First-principles data

1. Zr5CuIn3 (P-62m, no. 189): DFT (PBEsol) theoretical density 7.68 g/cm^3, E_compound − E_competing phases 48 meV per atom, electronic DOS g(E_F) 1.05 per eV per atom